Calculated properties

Task: estimate the r2SCAN molecular dynamics result for a primary N recoil in silicon nitride (β-Si3N4, 3-fold-axis site, 3-coordinated (Si), 182 atoms at 0 K, PKA along hexagonal [-0.73 0.22 0.51 1], 40° from the nearest bonded-neighbour direction, 0.4 Å impact parameter on the Si atom 4.3 Å ahead) (remark: not checked against measurements; may depend on what counts as a vacant site).
Answer: threshold displacement energy (for a Frenkel pair, not necessarily of the struck atom) 31.1 eV

Q: What does r2SCAN molecular dynamics give for a primary In recoil in ordered In0.5Ga0.5As (ZB with CuAu ordering, 4 As nearest neighbours, 144-atom cell, 0 K, PKA direction [0.59 -0.24 1], 47° off the nearest-neighbour bond, straight-line miss distance 1.1 Å at the As atom 4.7 Å ahead) (remark: not checked against measurements)?
A: The threshold displacement energy (for any lasting damage) is 12.5 eV and the threshold displacement energy (for a Frenkel pair, not necessarily of the struck atom) is 12.5 eV.

Q: What does r2SCAN molecular dynamics give for a primary Te recoil in antimony telluride (tetradymite structure, 6 bonded Sb neighbours, 140-atom simulation cell, 0 K, lattice from r2SCAN+rVV10, PKA velocity along [-0.35 1 -0.65 0.03], misaligned 36° from the nearest bond direction, straight-line closest approach 0.9 Å to the Te atom 4.2 Å downstream) (remark: not checked against measurements; an atom ends near the limit at which its site counts as vacant)?
A: The threshold displacement energy (for a Frenkel pair, not necessarily of the struck atom) is 10.4 eV.

Task: estimate the r2SCAN molecular dynamics result for a primary N recoil in gallium nitride [P63mc] (192-atom wurtzite supercell at 0 K, primary knock-on atom bound to 4 Ga, impulse approx. 3° from [10-10] and 59° from aiming at a bonded neighbour, launch line offset 0.5 Å from the Ga atom 3.7 Å ahead) (remark: not checked against measurements).
Answer: threshold displacement energy (for any lasting damage) 19.7 eV and threshold displacement energy (for a Frenkel pair, not necessarily of the struck atom) 19.7 eV

Q: What does r2SCAN molecular dynamics give for a primary O recoil in IGZO (layered, Ga/Zn-ordered, axes b < a < c, PKA bonded to 1 Ga and 3 In, 182-atom supercell, 0 K, recoil ~3° off [-100], 28° from the closest bond direction, impact parameter 1.1 Å to the In atom 2.0 Å ahead) (remark: this method missed its lab check in oxides; may be off, as a trajectory didn't conserve energy well; may depend on the k-points and the cell's size)?
A: The threshold displacement energy (for any lasting damage) is 21.6 eV and the threshold displacement energy (for a Frenkel pair, not necessarily of the struck atom) is 21.6 eV.